Q: What does r²SCAN give for the Au-Al compound Au$_{2}$Al [Pnma]?
A: The cell volume per atom is 16.5 A^3/atom.

Task: estimate the r²SCAN result for Ti$_{3}$ZnN (titanium zinc nitride) [Cmcm].
Answer: net magnetic moment μ 0.00 μB/atom

Task: estimate the r²SCAN result for SrRu$_{2}$Te$_{5}$ (strontium ruthenium telluride) [P2$_{1}$/c].
Answer: E$_{f}$ -0.74 eV/atom

Q: What does r²SCAN+rVV10 give for CuNi$_{4}$Se$_{5}$ (copper nickel selenide) [R3m]?
A: The cell volume per atom is 16.1 A^3/atom.

Q: What does r²SCAN give for a monoclinic MoO$_{2}$(10$\bar{2}$) slab [P2$_{1}$/c]?
A: The surface energy σ is 1.77 J m-2.

Q: What does r²SCAN give for Li6Mn2ON2S [P4bm]?
A: The largest site-resolved magnetic moment is 3.45 Bohr magnetons, the μ$_{0M}$ is 0.00 T and the energy by which FM order is favored over the best competing order is -940 meV per magnetic atom.

Task: estimate the r²SCAN result for LiCo2Al [Fm-3m] (no spin).
Answer: E$_{f}$ 0.07 eV/atom

Task: estimate the r²SCAN result for FePtSi2 [Pmn21].
Answer: bulk elastic modulus 171 GPa